| crystal | symmetry | system | theory | remark | formation energy from the elements [eV atom⁻¹] | expt. |
|---|---|---|---|---|---|---|
| Al2 As1 P1 | R3m, no. 160 | - | DFT-r2SCAN | - | -0.7 | - |
| Al3 Ga2 In1 N6 | P3m1, no. 156 | - | DFT-r2SCAN | doubtful: it includes the strain energy of another functional's geometry | -1.0 | - |
| LuTaS2Se2 | - | sheet | PET-MAD-S 1.6 (machine-learned potential) | - | -1.4 | - |
| Li2AgPd | Fm-3m | - | PET-MAD-S 1.6 (machine-learned potential) | - | -0.3 | - |
| Pb3 Sn1 | R3m, no. 160 | - | SevenNet-l3i5 (machine-learned potential) | - | 0.2 | - |
| lanthanum hexaboride (LaB₆) | Pm-3m, no. 221 | - | DFT-r2SCAN | - | -0.6 | formation enthalpy -400 kJ/mol (cubic hexaboride) |
| Mo1 Se3 Te1 Ti1 | - | two-dimensional structure | optB88-vdW | doubtful: it includes the strain energy of another functional's geometry | -0.6 | - |
| Hg1 S1 Te1 Zn1 | R3m, no. 160 | - | DFT-PBEsol | - | -0.3 | - |
| Cd5 Hg3 Te8 | Cm, no. 8 | - | PET-OMAD-S (machine-learned potential) | - | -0.3 | - |
| Ge3 Si2 Sn1 | P3m1, no. 156 | - | DFT-PBEsol | - | 0.1 | - |
| Mn1 Na2 Ni1 O4 | I-4m2, no. 119 | - | DFT-PBEsol | - | -1.4 | - |
| C14 ScFe2 | P63/mmc | spins ferromagnetic | DFT-r2SCAN | doubtful: it includes the strain energy of another functional's geometry | -0.1 | - |
| Mg2TlAlBr8 | Cmmm | - | PBE+D4 | doubtful: it includes the strain energy of another functional's geometry | -1.3 | - |
| BaCaSn2O6 | I-42m | - | DFT-r2SCAN | - | -2.4 | - |
| Bi2 O6 Sn1 Zn1 | Cm, no. 8 | - | DFT-PBEsol | doubtful: it includes the strain energy of another functional's geometry | -1.4 | - |
| Ga2 Ni1 S2 Se2 | C2, no. 5 | - | DFT-PBE | doubtful: it includes the strain energy of another functional's geometry | -0.5 | - |